Simulation summary

Ge2Y2O5 [P-3m1]
functional: DFT-LDA
calculated band gap E_g: 0.42 eV

MoNb4N5 [R-3m], under 5 GPa pressure
functional: GGA-PBEsol
volumetric strain: -1.420 %